Computed values

PBEsol on r2SCAN geometries predicts that Fe migration by the vacancy mechanism in TaN in P-6m2 (on Ta's site, paired with a vacancy of Ta) (remark: the same calculation in r2SCAN missed its lab check) has an activation energy of diffusion at a fixed vacancy concentration of 2.86 eV.